Computed values

With r²SCAN, we obtain for monoclinic GaLa2Ni6Si (space group C2/m) an optical absorption per unit volume of a small spherical particle in water between 400 and 700 nm of 20 μm²/μm³ and an optical absorption per unit volume of a small spherical particle in water between 700 and 1350 nm of 4.2 μm²/μm³.
Calculations on trigonal C2TiV3Zn2 (space group P3m1) with r²SCAN yield a Re ε_r at 633 nm wavelength of 3.0 and an imaginary part of the dielectric function at 633 nm of 22.
With r²SCAN, we obtain for CaPt2Al2 (space group P4/nmm) a Bader volume averaged over Ca sites of 13.3 Å^3, a Bader volume averaged over Pt sites of 32.2 Å^3 and a Bader volume averaged over Al sites of 7.3 Å^3.
Calculations on triclinic Ag3AsF12 (space group P-1) with r2SCAN shifted to the HSE06 gap yield a photon energy at which the direct absorption coefficient reaches 10 μm⁻¹ of 1.70 eV and an ideal solar cell efficiency η (thickness L = 0.5 μm, direct absorption) of 26.9 %.
Calculations on orthorhombic Nb6Si5 (space group Ibam) with r²SCAN yield a Nb–Si nearest-neighbor distance of 2.48 Å and a nearest-neighbour Si–Si distance of 2.50 Å.
With r²SCAN, we obtain for tetragonal CuGa2Zr (space group P4/mmm) a cell volume per atom of 16 Å3/atom.
Calculations on orthorhombic Nb13Ru3 (space group Amm2) with r²SCAN yield an interband contribution to ε_2 at 3 eV of 19 and an interband contribution to ε_2 at 5 eV of 16.
Calculations on hexagonal Ge2Ru3SiZr3 (space group P-62m) with r²SCAN (remark: metallic, and in good metals electrons carry most of the heat) yield a bulk-to-shear modulus ratio of 1.90, a longitudinal sound velocity of 6.25 km/s, a transverse acoustic velocity of 3.47 km/s, a mean acoustic wave velocity of 3.87 km/s, a Debye characteristic temperature of 454 K and a minimum lattice thermal conductivity κ_min of 1.1 W/m·K.
With r²SCAN, we obtain for La3Zn2In4 (space group C2/m) a spontaneous magnetization of 0.029 T and a spin polarization at E_F of 11 %.
With r²SCAN, we obtain for ZrNb2Al4 (space group I4/mmm) an E_form of -0.5 eV/atom.
With r2SCAN+rVV10, we obtain for orthorhombic Bi4HfSc3 (space group Cmmm) an unscreened Drude plasma frequency ħω_p of 3.48 eV, a lowest principal unscreened plasma frequency of 3.40 eV, an energy of the lowest plasmon mode of 15.90 eV, an α_s (opaque sample) of 54 %, a light transmittance τ_v of a 10 nm layer of 25 % and a hyperbolic bandwidth of 0.00 eV.
With r²SCAN, we obtain for monoclinic AgLa2Zn2 (space group C2/m) a 450 nm reflectance of 55 %, a 550 nm reflectance of 63 %, a 633 nm reflectance of 64 % and a 650 nm reflectance of 65 %.
With r²SCAN, we obtain for orthorhombic ordered Ba0.5Ca0.5Mg3 (space group Amm2) a ρ × λ (worst axis) of 23.4 ×10⁻¹⁶ Ω m².
Calculations on monoclinic Bi2Ca5 (space group C2/c) with HSE yield a computed bandgap energy of 0.0 eV.
With r2SCAN+rVV10, we obtain for hexagonal AcFTe (space group P6_3/mmc) an electron effective mass of 0.32 m_e.
With r2SCAN+rVV10, we obtain for trigonal Cl6NaSmSr (space group P-31c) an energy spacing of the two uppermost valence bands of 0.01 eV.
With r2SCAN+U, we obtain for monoclinic F7Sr2V (space group P2_1/c) a formation energy relative to the convex hull of 0.0 meV atom⁻¹ and a density ρ of 4.51 g/cm3.
With r²SCAN, we obtain for rhombohedral Li3Zn2 (space group R-3m) a mean net atomic charge of Li from Bader analysis of 0.84 e and a mean net atomic charge of Zn from Bader analysis of -1.26 e.
Calculations on K3PbPu3Se8 (space group R-3m) with HSE yield a computed bandgap energy of 0.2 eV.
Calculations on orthorhombic La3SSe2 (space group Immm) with r2SCAN+rVV10 yield a wavelength of the dip in R(λ) of 550 nm and a reflectance at the dip of 19 %.
Calculations on tetragonal Au3CuY2 (space group P4mm) with r²SCAN yield a ρ × λ (worst axis) of 17.2 ×10⁻¹⁶ Ω m².
Calculations on Sc5ZrAu4 (space group P4/mmm) with r²SCAN yield a 3d-projected local density of states at the Fermi level per eV per scandium atom of 0.77, a 4d-projected local density of states at the Fermi level per eV per zirconium atom of 1.26 and a 5d-projected local density of states at the Fermi level per eV per gold atom of 0.084.
Calculations on La3MgPt8 (space group R3m) with r²SCAN yield a mean net atomic charge of La from Bader analysis of 1.56 e, a mean net atomic charge of Mg from Bader analysis of 1.52 e and a mean net atomic charge of Pt from Bader analysis of -0.78 e.
Calculations on MoCoIr2 (space group Cmcm) with r²SCAN yield a Fermi-level density of states of 0.52 per eV per atom.